r2SCAN+SOC predicts that Ta₂CuPtPd₁₂ [No. 139] (remark: doubtful: it includes the strain energy of another functional's geometry) has a formation energy of -0.3 eV/atom.